Simulation summary

Calculations on CrTiO₄ [Cc, No. 9] with HSE yield a site magnetic moment (max.) of 1.72 Bohr magnetons, a magnetic polarization J of 0.40 T and a ferromagnetic stabilization energy relative to the lowest competing magnetic order of 10 meV per magnetic atom.
With r2SCAN+rVV10, we obtain for Rb₃CaY₃Te₇ [R3m, No. 160] (remark: the crystal is unstable) an energy required to release Te as the elemental solid of 3.09 eV per Te atom.
Calculations on BaCo₄N₂ [I4̄m2, No. 119] with r²SCAN yield a crystallographic density D_x of 5.21 g cm⁻³, an E_hull (compound itself excluded from the hull) of 306 meV per atom and an energy of cohesion of 4.35 eV atom⁻¹.
With r2SCAN+rVV10, we obtain for Mo₄Te₃ [P4/nmm, No. 129] a crystallographic density D_x of 8.80 g cm⁻³, an E_hull (compound itself excluded from the hull) of 318 meV per atom, an energy of cohesion of 4.40 eV atom⁻¹ and a Fermi-level density of states of 0.65 per eV per atom.